Calculated properties

According to PBEsol, L11 NiCu (R-3m) (-2.4% uniaxial strain along [1-100]) has a volume of 10.6 Å³ per atom. According to HSE06, Cd2HgSTe2 (Imm2) (+0.8% uniaxial strain along [001]) has a calculated smallest direct gap of 0.636 eV. At the PBE level, Al2GaInN4 (P-42m) shows a calculated smallest direct gap of 1.771 eV. At the r2SCAN level, SnTiSr2O6 (P4/mmm) (P4/mmm order with 33% unlike pairs) (remark: doubtful: it includes the strain energy of another functional's geometry) shows an energy relative to the Fm-3m order of 8.956 meV/atom.